First-principles data

formula  symmetry  system  theory  remark  result
Cl-covered RuAl(110) (1.0 Cl/nm² on the terrace)  -  etch step *AlCl + *Cl → AlCl2(g) (the Al is an adatom, and takes Cl from the terrace), lateral cell area of 1.00 nm²  rev-vdW-DF2//r²SCAN+rVV10  not checked against measurements; its electronic state is in doubt; r2SCAN+rVV10's magnetism here may be an artefact  reaction energy (to the adsorbed products, before desorption) 0.27 eV
gaseous Ir(C5Me5)(C2H4)2  -  -  PBE0-D3(BJ)  -  dipole moment 2.80 D; HOMO energy -5.43 eV; theoretical HOMO-LUMO gap 5.14 eV; zero-point energy 872.1 kJ/mol; standard entropy at 298 K 577 J/(mol K); harmonic wavenumber of the strongest infrared band 3041 cm-1
non-crystalline InGaZnO4  -  O atom (bonded to 2 In and 2 Ga at 1.87 to 2.38 Å), no defects, quench #3  HSE06 on r²SCAN geometries  such values missed their lab check; a learned potential made the glass  quadrupole coupling C_Q of ¹⁷O -1.91 MHz
first intermediate in the aqueous cleavage of the Si-O bond of Si(OH)2F-OSi(OH)3 (a cluster model of SiO2) by HF2⁻ with NH4⁺  -  3 further explicit waters, etchant at 1 mol/L, its parts already together, associative path; at this point: adduct  B3LYP-D4/C-PCM  -  Si-O distance (bond to the leaving group) 1.652 Å
glassy Hf2Si2O5N2  -  reaction Hf-O + HF → Hf-F + H-O of one molecule with one Hf-O bond, at the bond with the most stable TS found  r²SCAN+rVV10  barely checked against measurements; a learned potential made the glass; probably about 0.2 eV too low, to judge by coupled cluster on molecules; the search is unsure in glasses with a metal; the molecule may have easier ways to react; the attacked bond doesn't fully break  activation barrier (from the molecule's lowest state beside the bond) 0.10 eV
N at the Σ11 (113)[1-10] symmetric tilt grain boundary in fcc Cu  -  interstitial, 3.14 solute atoms per nm²  r²SCAN  -  shortest N-Cu distance 1.97 Å; Bader charge of the N solute -1.24 e; expansion normal to the boundary, relative to the clean one 0.09 Å
free pair of neutral cesium and platinum atoms  -  lowest electronic state found, relative to the separated-atom limit  scalar-relativistic PBE0  not checked against measurements  interaction energy (0.4 Å apart) 8991.8 eV; interaction energy (0.45 Å apart) 6279.1 eV; interaction energy (0.5 Å apart) 4541.3 eV; interaction energy (0.6 Å apart) 2533.1 eV; interaction energy (0.7 Å apart) 1463.5 eV; interaction energy (0.8 Å apart) 880.2 eV
amorphous In-Ga-Zn-O (In:Ga:Zn = 5:1:6)  -  Zn atom (bonded to 4 O; 3.68 Å from the defect) at an O vacancy holding one H (charge +1; as H on metal; the missing O was bonded to 2 In and 2 Zn; nearest metals Zn at 2.0 Å, In at 2.2 Å, Zn at 2.2 Å, In at 2.3 Å and Ga at 3.7 Å)  HSE06 on r²SCAN geometries  such values missed their lab check; a learned potential made the glass  quadrupole coupling C_Q of ⁶⁷Zn -17.9 MHz
a-HfO2 (6.7 OH/nm²)  -  reaction [CHO2]* + HfCl4 → Cl* + [CHO2]HfCl3* at a full inhibitor layer of HCOOH (bound by HCOOH + OH* → CHO2* + H2O; 6.7 per nm²), less one molecule per cell,, 1.19 nm² periodic slab, gas held at 10 Pa  transition-state theory on rev-vdW-DF2//r²SCAN+rVV10  not checked against measurements; from a constrained structure, not a true saddle; one patch of a glass that a learned potential made; with estimated vibrations  log10 of the rate constant of the reaction from the adsorbed state in s⁻¹ (250 °C) 9.8
a (001) superlattice of rock-salt MgO and BeO  -  5 and 1 cation planes in turn, stress-free, space group Pmc21, pseudocubic axes a ≤ b  DFT-LDA  not checked against measurements; functionals give different space groups  lattice constant a 4.182 Å; lattice constant b 4.188 Å; lattice constant c 4.002 Å; volume per formula unit 17.52 Å³
4H-silicon carbide  -  B_C-O_i pair, 4H polytype, charge +1, Cs symmetry, local vibrational mode: the 2nd highest of 4, an asymmetric Si-B-Si stretch  HSE06 at r²SCAN's lattice  -  harmonic wavenumber 1023 cm-1
silicon  -  N_Si-Zn_Si pair, charge-state-specific ground-state geometry  HSE  it may have changed its form  transition level above the valence band top at a hydrostatic volume change of +1.5% (0/-1) 0.242 eV; transition level above the valence band top at +2% biaxial strain in the (001) plane in the most favourable orientation (0/-1) 0.150 eV
reaction CHNH* → CH* + NH* on Si/Ti-terminated C54-TiSi2(131) (axes a < b < c)  -  -  r²SCAN+rVV10//rev-vdW-DF2  the same calculation in rev-vdW-DF2 missed its lab check  activation barrier from the adsorbed reactant 1.26 eV
free pair of neutral iridium and bismuth atoms  -  classical trajectories on the repulsive branch of the lowest potential curve found, at the stated c.m. energy  scalar-relativistic Hartree-Fock  not checked against measurements  momentum-transfer cross section (at 100 eV) 6.24 Å²; momentum-transfer cross section (at 300 eV) 4.12 Å²; momentum-transfer cross section (at 1000 eV) 2.42 Å²; momentum-transfer cross section (at 3000 eV) 1.39 Å²
amorphous indium zinc oxide with an atomic In:Zn ratio of 1:5  -  O atom (bonded to 4 Zn at 1.95 to 2.10 Å), no defects, quench #2  HSE06 on r²SCAN geometries  such values missed their lab check; a learned potential made the glass  quadrupole coupling C_Q of ¹⁷O -1.71 MHz
intermetallic Zr2Ni7  #12  r2SCAN-optimized geometry with lattice parameters a < c < b  LAK + Boltzmann transport with a constant mean free path  not checked against measurements  transverse orbital magnetoresistance Δρ/ρ (averaged over three axes, with field times mean free path at 100 T nm) 2.7 %; transverse orbital magnetoresistance Δρ/ρ (averaged over three axes, with field times mean free path at 1000 T nm) 61 %; longitudinal orbital magnetoresistance Δρ/ρ (averaged over three axes, with field times mean free path at 100 T nm) 1.2 %; longitudinal orbital magnetoresistance Δρ/ρ (averaged over three axes, with field times mean free path at 1000 T nm) 23 %
Au(111) (clean surface)  -  surface Au atom (bonded to 12 Au; 2.4 Å below the surface's top heavy atom; one of 16 alike)  r²SCAN+rVV10  the real surface's full reconstruction is left out  shortest bond length Au-Au 2.88 Å; longest bond length Au-Au 2.92 Å
a Si dangling bond (backed by two Si and one O) near the interface of HfO2 on Si(001)  -  0.6 Å into the Si from interface 2, the lower (001) face of Si against HfO2  HSE  one site in one model  net spin moment (charge state +1) 0.00 μB; length of the Si atom's shortest bond, to O (charge state +1) 1.592 Å; intrinsic atomic orbital (IAO) charge of the Si atom (charge state +1) 0.83 e
gaseous MoO2FCl  -  name: chlorofluorodioxomolybdenum  ωB97M-V without VV10//ωB97X-D3(BJ)  not checked against measurements  mean static electronic polarizability 8.37 Å³
amorphous In-Ga-Zn-O (In:Ga:Zn = 5:1:3)  -  In atom (neighbours O at 2.05, 2.06, 2.18, 2.18 and 2.21 Å; nearest metal In at 2.98 Å; 5.21 Å from the defect) at an O vacancy (charge +1; the missing O was bonded to 2 In and 2 Zn; nearest metals Zn at 1.7 Å, In at 2.1 Å, In at 2.2 Å, Zn at 2.9 Å and Zn at 3.4 Å)  LAK on r²SCAN geometries  not checked against measurements; a learned potential made the glass; the structure isn't a minimum in HSE06; it may ionize in a larger cell; the isotropic part lacks core polarization; this form is never the stable one in HSE06  isotropic ¹¹⁵In hyperfine coupling 101 MHz; principal ¹¹⁵In hyperfine value (smallest in size) 97.0 MHz; principal ¹¹⁵In hyperfine value (middle in size) 98.0 MHz; principal ¹¹⁵In hyperfine value (largest in size) 109 MHz
formation of the I⁺ fragment ion from gaseous SiClI2⁺ by neutral loss of SiClI  -  -  ωB97M-V//ωB97X-D3(BJ)  not checked against measurements  dissociation energy at 0 K 4.26 eV
β-ZrF4(100) bearing one additional ZrF4 unit  -  ligand transfer F* + SiHCl(CH3)2 → Cl* + SiHF(CH3)2, which hands Cl to the added Zr atom (originally bonded to 6 F), lateral cell area of 1.54 nm²  transition-state theory on RPBE//r²SCAN+rVV10  r2SCAN+rVV10 missed its lab check on barriers; a lower path may exist  log10 of the rate of crossing the barrier in s⁻¹ (from the gas at 1 Torr, per free site, 150 °C) -11.1; log10 of the rate of crossing the barrier in s⁻¹ (from the gas at 1 Torr, per free site, 250 °C) -9.0; log10 of the rate of crossing the barrier in s⁻¹ (from the gas at 1 Torr, per free site, 350 °C) -7.6
one Cd atom on a substrate-free 1H-WS2 single layer with an isolated S vacancy in the upper atomic plane of S  -  at its adsorption site for approach from above  r²SCAN+rVV10  -  Bader charge of Cd 0.31 e; Hirshfeld moment of Cd 0.67 μB; net spin moment 2 μB; shortest Cd-W distance 3.06 Å
glassy Ta2O5  -  reaction Ta-O + H2 → Ta-H + H-O of one molecule with one Ta-O bond, a single typical 1.95 Å bond between the attacked Ta (bound to 6 O) and the leaving O (bound to 2 Ta, bond angle 145°)  r²SCAN+rVV10  this method missed its lab check on reaction energies; a learned potential made the glass; other bonds change too; the search is unsure in glasses with a metal; reducing the cations instead may be far more favourable; the attacked bond doesn't fully break  reaction energy (from the free gas and the empty glass, negative if favourable) 1.38 eV